DFT results

We ran r²SCAN+U on SrNiF₄ (space group I4/mcm) and found that its magnetic moment is 0.33 μB/atom.